First-principles data

PBEsol run on LiLu2NbO6 (R3, No. 146) finished: elastic constant C33 = 73.70 GPa, elastic constant C44 = 52.29 GPa, Poisson's ratio (Hill average) = 0.201, longitudinal speed of sound in a polycrystal = 4.447 km/s, transverse speed of sound in a polycrystal = 2.721 km/s, elastic Debye temperature = 385.9 K
PBEsol run on Mo4InB2P (P-6m2, No. 187) finished: elastic constant C33 = 343.2 GPa, elastic constant C44 = 137.8 GPa, Poisson's ratio (Hill average) = 0.264, longitudinal speed of sound in a polycrystal = 6.527 km/s, transverse speed of sound in a polycrystal = 3.698 km/s, elastic Debye temperature = 512.1 K
PBEsol run on WTiAl10 (P312, No. 149) finished: elastic constant C33 = 229.3 GPa, elastic constant C44 = 83.98 GPa, Poisson's ratio (Hill average) = 0.242, longitudinal speed of sound in a polycrystal = 6.844 km/s, transverse speed of sound in a polycrystal = 3.994 km/s, elastic Debye temperature = 528.6 K
PBEsol run on Si3GeSn2 (P3m1, No. 156) finished: elastic constant C33 = 137.0 GPa, elastic constant C44 = 36.90 GPa, Poisson's ratio (Hill average) = 0.242, Vickers hardness (empirical estimate) = 6.179 GPa, longitudinal speed of sound in a polycrystal = 5.250 km/s, transverse speed of sound in a polycrystal = 3.064 km/s